DFT results

At the r²SCAN level, Fe$_2$CoGe (space group P4/mmm) shows a d ln μ/d ln V of the magnetic moment μ of 0.80 and a B of 142 GPa.
According to r²SCAN+U+rVV10, TlMnTiCl$_6$ (space group Cc) has a μ$_{0M}$ of 0.28 T.